monoclinic HfO₂, Sc atom occupying a Hf lattice site by DD-RSH-CAM => distance from the Sc atom to its nearest neighbour, O (charge +3) 2.00 Å, displacement of the Sc atom from the lattice site (charge +3) 0.57 Å, distance from the Sc atom to its nearest neighbour, O (charge +2) 2.06 Å, displacement of the Sc atom from the lattice site (charge +2) 0.19 Å, distance from the Sc atom to its nearest neighbour, O (charge +1) 2.06 Å, displacement of the Sc atom from the lattice site (charge +1) 0.20 Å